r²SCAN gives Al2CuPt4Co (I4/mmm, tetragonal) a mean atomic volume of 13.8 Å³/atom.
HSE06 gives NaErSe2 (R-3m) (remark: 4f levels left out) a calculated band gap of 2.71 eV.